{"compound": "tetragonal Ca2 Cu3 Ga4 Zn1", "space_group": "P-4m2", "method": "r2SCAN-L", "mean density of states in a window of roughly ±0.4 eV centred on EF [states/eV per atom]": 0.403}